Within PBEsol, In-substituted polar orthorhombic HfO₂ with In on 6.25% of cation sites and 1.56% of the O sites vacant to compensate it ((111) film with ε_xx = ε_yy = 0% in the film plane, one Hf₃₀In₂O₆₃ SQS supercell, all polar units switched together via the tetragonal phase) (remark: not checked against measurements) is found to have a switching barrier of 61.7 meV per formula unit, an energy of the reversed state relative to the start, with the dopants left in place of -0.9 meV per formula unit and a spontaneous polarization (half the charge switched along c) of 50.5 μC/cm². a bilayer of α-In2Se3-type In2S3 (fourfold side down) on α-In2Se3-type In2S3 (fourfold side up) midway between AcBbA BcCaB and AcBbA CaAbC stacking (under +4% biaxial strain, stacking listed bottom to top, anions in uppercase) was studied in LDA (remark: not checked against measurements), where its energy relative to AcBbA BcCaB stacking equals 31.48 meV per unit cell and its interlayer spacing between the facing atomic planes equals 2.913 Å.